Formula; Symmetry; Case; Theory; Remark; Overall reaction energy per atom removed [eV]
sixfold-coordinated site on ScF3(100); -; reaction Sc* + 3 F* + HBr(g) → Sc vacancy + ScF2Br(g) + HF(g) at a top Sc atom (originally bonded to 6 F), lateral cell area of 1.62 nm²; RPBE//r2SCAN+rVV10; "r2SCAN+rVV10 missed its lab check on which materials etch; includes a rearrangement of the surface; the vacancy's form may be peculiar to r2SCAN+rVV10"; 4.30
(10-10) LaCl3; -; reaction La* + 3 Cl* + 3 H2O(g) → La vacancy + La(OH)3(g) + 3 HCl(g) at a top La atom (originally bonded to 8 Cl), lateral cell area of 1.96 nm²; ωB97M-V//r2SCAN+rVV10; r2SCAN+rVV10 missed its lab check on which materials etch; 7.38
FeF3 bulk; R-3c; etch reaction FeF3(s) + 3 CH4(g) → Fe(CH3)3(g) + 3 HF(g); ωB97M-V//r2SCAN+rVV10; only r2SCAN+rVV10 has a lab check's verdict; 7.42
MgO bulk; Fm-3m; etch reaction MgO(s) + 2 CH3SH(g) → Mg(SCH3)2(g) + H2O(g); r2SCAN+rVV10; -; 3.35
MnCl2 bulk; R-3m; etch reaction MnCl2(s) + NH3(g) → MnCl(NH2)(g) + HCl(g); r2SCAN+rVV10; -; 3.62
F-terminated m-HfO2(-111) (18.3 F nm⁻²); -; "reaction Hf* + 4 F* + 2 NH3(g) → Hf vacancy + HfF2(NH2)2(g) + 2 HF(g) at a top Hf atom (originally bonded to 6 F; already out on the surface, 6.3 Å from its lattice site), rebuilt surface, 1.31 nm² simulation cell"; r2SCAN+rVV10; "this method missed its lab check on which materials etch; the surface has many rebuilt forms, and lower ones may exist; the surface is metastable, as it has a lower form"; 5.01
amorphous HfOF2 (a-HfOF2); -; reaction Hf* + 4 F* + 4 Ga(NMe2)3(g) → Hf vacancy + Hf(NMe2)4(g) + 4 GaF(NMe2)2(g) at a top Hf atom (originally bonded to 6 F), lateral cell area of 1.39 nm²; rev-vdW-DF2//r2SCAN+rVV10; "r2SCAN+rVV10 missed its lab check on which materials etch; one site of one small amorphous model"; 4.04
6-fold site of α-AlF3(01-12); -; reaction Al* + 3 F* + Htfac(g) → Al vacancy + AlF2(tfac)(g) + HF(g) (tfac = trifluoroacetylacetonate) at a top Al atom (originally bonded to 6 F), lateral cell area of 1.92 nm²; RPBE//r2SCAN+rVV10; r2SCAN+rVV10 missed its lab check on which materials etch; 2.59
(110) CuCl; -; reaction Cu* + Cl* + H2(g) → Cu vacancy + CuH(g) + HCl(g) at a top Cu atom (originally bonded to 3 Cl), lateral cell area of 1.60 nm²; rev-vdW-DF2//r2SCAN+rVV10; "r2SCAN+rVV10 missed its lab check on which materials etch; the whole slab distorted, so it may not be the real surface"; 3.46
SnF4(001); -; reaction Sn* + 4 F* + 4 Htfac(g) → Sn vacancy + Sn(tfac)4(g) + 4 HF(g) (tfac = trifluoroacetylacetonate) at a top Sn atom (originally bonded to 6 F), 1.65 nm² cell; ωB97M-V//r2SCAN+rVV10; r2SCAN+rVV10 missed its lab check on which materials etch; 4.00
bulk CuCl2; C2/m; etch reaction CuCl2(s) + 2 CF3COOH(g) → Cu(CF3COO)2(g) + 2 HCl(g); r2SCAN+rVV10; -; 2.19
β-ZrF4(-111); -; reaction Zr* + 4 F* + 4 H2(g) → Zr vacancy + ZrH4(g) + 4 HF(g) at a top Zr atom (originally bonded to 6 F), 1.80 nm² cell; ωB97M-V//r2SCAN+rVV10; r2SCAN+rVV10 missed its lab check on which materials etch; 11.92
fluorinated (110) surface of rutile SnO2 bearing 9.3 F atoms per nm²; -; reaction Sn* + 4 F* + 3 Hacnac(g) → Sn vacancy + SnF(acnac)3(g) + 3 HF(g) (acnac = 4-iminopent-2-en-2-olate) at a top Sn atom (originally bonded to 5 O and 1 F), lateral cell area of 1.29 nm²; r2SCAN+rVV10; "this method missed its lab check on which materials etch; sensitive to the slab's thickness"; 5.71
amorphous ZrF4 (a-ZrF4); -; reaction Zr* + 4 F* + HI(g) → Zr vacancy + ZrF3I(g) + HF(g) at a top Zr atom (originally bonded to 6 F), lateral cell area of 1.39 nm²; RPBE//r2SCAN+rVV10; "r2SCAN+rVV10 missed its lab check on which materials etch; one site of one small amorphous model"; 1.69
(111) CaF2; -; reaction Ca* + 2 F* + 2 H2(g) → Ca vacancy + CaH2(g) + 2 HF(g) at a top Ca atom (originally bonded to 7 F), lateral cell area of 1.52 nm²; HSE06-D3(BJ)//r2SCAN+rVV10; r2SCAN+rVV10 missed its lab check on which materials etch; 10.77
fivefold-coordinated site on GaF3(01-12); -; reaction Ga* + 3 F* + 3 H2O(g) → Ga vacancy + Ga(OH)3(g) + 3 HF(g) at a top Ga atom (originally bonded to 5 F), lateral cell area of 2.01 nm²; RPBE//r2SCAN+rVV10; r2SCAN+rVV10 missed its lab check on which materials etch; 3.00
SrF2(111); -; reaction Sr* + 2 F* + 2 Hacnac(g) → Sr vacancy + Sr(acnac)2(g) + 2 HF(g) (acnac = 4-iminopent-2-en-2-olate) at a top Sr atom (originally bonded to 7 F), 1.29 nm² cell; ωB97M-V//r2SCAN+rVV10; r2SCAN+rVV10 missed its lab check on which materials etch; 6.69
CdF2(111); -; reaction Cd* + 2 F* + 2 H(Me2amd)(g) → Cd vacancy + Cd(Me2amd)2(g) + 2 HF(g) (Me2amd = N,N'-dimethylacetamidinate) at a top Cd atom (originally bonded to 7 F), 1.50 nm² cell; r2SCAN+rVV10; this method missed its lab check on which materials etch; 4.64
bulk BaF2; Fm-3m; etch reaction BaF2(s) + 2 HCl(g) → BaCl2(g) + 2 HF(g); RPBE//r2SCAN+rVV10; only r2SCAN+rVV10 has a lab check's verdict; 2.44
fluorinated α-Al2O3 (0001) surface with an F coverage of 10.2 nm⁻²; -; reaction Al* + 3 F* + DME(g) → Al vacancy + AlF3(DME)(g) (DME = 1,2-dimethoxyethane) at a top Al atom (originally bonded to 3 F and 3 O), rebuilt surface, 1.37 nm² simulation cell; rev-vdW-DF2//r2SCAN+rVV10; "not checked against measurements; the surface has many rebuilt forms, and lower ones may exist"; 2.60